Computed values

According to PET-MAD-S 1.6 (machine-learned potential), a Hf-for-Ta substitution in intermetallic Zr2TaRh in No. 123 (1 in 8) has a substitutional energy of -0.08 eV.
According to r2SCAN, the (11-20) surface of InGa4P2Sb3 in R3m (8.4 Å film) has a calculated E_gap of 1.08 eV.
At the LDA level, intermetallic Sc4HfCu5 in No. 123 shows a near-Fermi-level density of states (DOS, window half-width ≈ 0.2 eV) of 0.870 states/eV per atom.
At the SOGGA level, the (11-20) surface of CdIn4As4Se in R3m (6.5 Å film) shows a calculated smallest direct gap of 0.687 eV.
According to HSE06, a neutral vacant N site (site 3 of 3) in scandium indium gallium nitride (ScInGaN3) in No. 5 (36-atom cell) has a calculated maximum bandgap in the neighbourhood of the Fermi energy of 1.529 eV and a calculated energy gap between occupied and unoccupied states of 0.000 eV.
At the AM05 level, a neutral Pd-on-Te antisite defect in palladium telluride (Pd3Te2) in No. 155 (35-atom cell, Pd-rich) (remark: doubtful: it includes the strain energy of another functional's geometry) shows an energy of formation of 2.22 eV.
At the B1WC level, aluminum zirconium oxide (Al2ZrO5) in No. 63 shows a calculated E_gap of 6.36 eV.
At the PET-OMAD-S (machine-learned potential) level, intermetallic TaV3Pt12 in No. 42 shows a speed of sound (shear waves, polycrystal) of 2.277 km s⁻¹ and an elastic Debye temperature θD of 311.1 K.
According to r2SCAN+rVV10, a Sb-for-Si substitution (site 2 of 2) in Pt4Ni2GeSi2 in No. 6 (1 in 8) has a substitutional energy of 1.94 eV.
At the WC level, α-PbO2-type GeO2 shows a calculated maximum bandgap in the neighbourhood of the Fermi energy of 2.003 eV and a calculated energy gap between occupied and unoccupied states of 2.003 eV. As measured, GeO2 (rutile, P42/mnm) has an optical gap of 5.35 eV (direct-allowed transition).
According to WC, the (1 1 0) surface of Ga2GeTe in No. 122 (16.8 Å film) (remark: doubtful: it includes the strain energy of another functional's geometry) has a γ_surf of 0.60 J/m^2.
According to r2SCAN, SrCaBi2O6 in R3 (remark: doubtful: the cell and its end members may not have kept one structure) has an enthalpy of mixing ΔH_mix from the R-3 end members SrBiO3 and CaBiO3 of -1.886 meV per atom.
According to r2SCAN+SOC, the (0 1 0) surface of ordered Cd0.5Hg0.5Se0.5Te0.5 in No. 26 (7.7 Å film) (remark: doubtful: it includes the strain energy of another functional's geometry) has a γ_surf of 0.21 J/m^2.
At the PBEsol level, intermetallic LaAu2In in No. 194 (remark: without LO-TO splitting) shows a highest phonon wavenumber at q = 0 (without LO–TO splitting) of 130 cm^-1.
According to r2SCAN0, a Si-for-Sb substitution (next to 4 Ga) in ordered In0.5Ga0.5P0.5Sb0.5 in No. 115 (1 in 8) (remark: doubtful) has a calculated maximum bandgap in the neighbourhood of the Fermi energy of 0.766 eV, a calculated energy gap between occupied and unoccupied states of 0.000 eV, a total spin magnetic moment of the cell of 0.500 Bohr magnetons and a largest atomic spin magnetic moment of 0.197 Bohr magnetons.
At the HSE06 level, the (10-10) surface of magnesium silicide (Mg2Si) in No. 189 (12.2 Å film) shows a calculated E_gap of 0.00 eV. When bulk Mg2Si (antifluorite, Fm-3m) is measured, the band gap is 0.77 eV (0 K, indirect).